r²SCAN+D3(BJ) predicts that Be2TeS in #10 has an atomic volume of 19.4 A^3/atom.
HSE06 gives Ga4InAs2Sb3 in #44 an atomic volume of 27.6 A^3/atom.
TM gives FeRuHfSi in #44 an atomic volume of 13.5 A^3/atom.
r²SCAN+D3(BJ)-ATM gives Ti3HfO8 in #21 an atomic volume of 12.0 A^3/atom.